Calculated properties

According to HSE12, Ti₅Nb₄Al (P4/mmm, tetragonal) (remark: doubtful: it relaxed to a cell whose proportions differ from the given one's by over 8%) has a DOS near E_F (about ±0.2 eV) of 0.789 states/eV per atom.